- the reaction SiH3SiH2* → SiH3* + SiH2* on Si-terminated CoSi2(111): harmonic transition-state theory on RPBE//rev-vdW-DF2 (remark: no saddle was found on the path) log10(k_rev/s⁻¹) at 300 °C, per site at unit coverages 8.7
- clean (111) surface of iridium, MoCl5 adsorbed, 1.02 nm² periodic slab model: optB88-vdW//r²SCAN+rVV10 (remark: not checked against measurements) E_ads of the molecule (negative = bound) -3.37 eV
- non-crystalline HfO2 with 6.7 surface OH groups per square nanometer, bis(ethylcyclopentadienyl)ruthenium adsorbed on a full inhibitor layer of ethanol (bound by EtOH + OH* → C2H5O* + H2O; 5.9 per nm²), less one molecule per cell,, 1.19 nm² periodic slab model: transition-state theory on ωB97M-V//r²SCAN+rVV10 (remark: not checked against measurements; one patch of a glass that a learned potential made; with estimated vibrations) molecular desorption activation energy from the local Arrhenius slope at 250 °C 0.93 eV, log10 of the first-order rate constant for molecular desorption in s⁻¹ at 150 °C 7.2, log10 of the first-order rate constant for molecular desorption in s⁻¹ at 250 °C 9.3, log10 of the first-order rate constant for molecular desorption in s⁻¹ at 350 °C 10.7
- SiO2/Si0.75Ge0.25(001) interface with the Si0.75Ge0.25 strained to Si, Si dangling bond (backed by two Si and one Ge, a centre of the Pb family) near the interface, 0.9 Å into the Si0.75Ge0.25 from interface 1, total charge 0, reaction: Si• + H2O → Si-OH + H: LC-ωPBE (remark: one path at one site in one model; the released atom ends up bonded, not free; not checked against measurements) forward reaction barrier 1.11 eV
- MoHCp(CO)3 adsorbed on Mo(110): rev-vdW-DF2 (remark: this method missed its lab check; some starts fell apart, so it may be short-lived) surface binding energy of the adsorbate, Eb (negative if bound) -5.47 eV, formation energy referenced to solid Mo and gas-phase CH4, H2O and H2 5.91 eV
- amorphous oxide with a metal composition of In:Ga:Zn = 2:1:2, In atom (neighbours O at 2.09, 2.11, 2.15, 2.17 and 2.18 Å; nearest metal Zn at 2.99 Å), defect-free, melt-quenched sample 3: r²SCAN ΔSCF (remark: not checked against measurements; a learned potential made the glass) indium 3d core-level binding energy minus its mean value in the film without defects 0.05 eV
- scission of surface-bound CH3C(C)C into surface-bound CH3CC and a carbon adatom on Ru(0001): rev-vdW-DF2 breaking C–C bond length in the transition state 2.05 angstrom, magnitude of the imaginary vibrational wavenumber at the saddle point, slab kept rigid 372 cm-1, Q_ads^TS (Bader, net) -0.98 e, E_ZPE(TS) − E_ZPE(IS) -0.06 eV
- electron-impact dissociative attachment of PO(OH)2 gas forming P(OH)2 and O⁻: B2GP-PLYP-D3(BJ)//ωB97X-D3(BJ) (remark: not checked against measurements) 0 K thermochemical threshold energy 3.97 eV
- methylated amorphous SiO2 as a model for SiOCH, with 2.8 Si–CH3 nm⁻² and 1.4 OH nm⁻², reaction O-H* + HfCp(NMe2)3 → O-Hf(NMe2)3* + CpH (HfCp(NMe2)3 = (cyclopentadienyl)tris(dimethylamido)hafnium), 1.45 nm² periodic slab model: ωB97M-V//r²SCAN+rVV10 (remark: r2SCAN+rVV10 missed its lab check on barriers; one patch of a glass that a learned potential made; the slab may have a lower form) energy barrier with respect to the adsorbed state 1.28 eV, transition-state energy relative to the separated reactants 0.24 eV
- hydroxylated m-ZrO2(-111) with 4.5 bridging OH/nm², reaction MoCl5 → MoCl4* + Cl* at a full inhibitor layer of acetic acid (bound by AcOH + OH* → C2H3O2* + H2O; 4.5 per nm²), less one molecule per cell,, 1.33 nm² periodic slab model: HSE06-D3(BJ)//r²SCAN+rVV10 (remark: not checked against measurements) reaction energy from the separated reactants to the adsorbed products -1.02 eV
- gaseous BiH2, name: bismuth dihydride: B2GP-PLYP-D3(BJ)//ωB97X-D3(BJ) adiabatic ionization energy 8.15 eV
- Si, C-N pair (C_Si–N_i), charge +1, Cs symmetry, local vibrational mode: the highest of 5, mainly a stretch of Si-N: r2SCAN fraction of the mode's kinetic energy localized on the defect's N atom 0.68, mode KE fraction on one Si (1.69 Å from defect N) 0.30, tilt of the defect N atom's oscillation direction away from ⟨100⟩ 5 deg